First-principles data

According to rev-vdW-DF2, PtCl(CO)* → PtCl* + CO* on Si-terminated PtSi(011) (b < a < c) has a d_TS(Pt-C), breaking bond of 2.60 angstrom, an imaginary frequency of the transition state (magnitude, rigid slab) of 53 cm-1, a net QTAIM charge on the adsorbate in the transition state of -1.31 e and a change in forward activation energy on including zero-point energy of -0.03 eV.